When Sn2Si3C4Ge (R3m) is calculated with HSE06 hybrid DFT, the computed band gap E_g is 0.00 eV. We ran HSE06 hybrid DFT on AlScYMg (F-43m) and found that its computed band gap E_g is 0.00 eV. When VAlO4 (Cmcm) (with the lattice vectors of ScVO4) is calculated with HSE06 hybrid DFT, the computed band gap E_g is 4.24 eV. We ran r²SCAN+rVV10+SOC on SnCuHf (P-6m2) and found that its computed band gap E_g is 0.00 eV. When Al5PAs3Sb (Imm2) is calculated with r²SCAN0, the computed band gap E_g is 2.62 eV. We ran HISS on W2SnS5Te (Cm) and found that its computed band gap E_g is 0.93 eV. When InSc3N4 (Pm-3m) (-2% uniaxial deformation along [111]) is calculated with HSE06 hybrid DFT, the computed band gap E_g is 1.39 eV. When SnMo4PN2 (P-6m2) is calculated with AM05, the computed band gap E_g is 0.00 eV.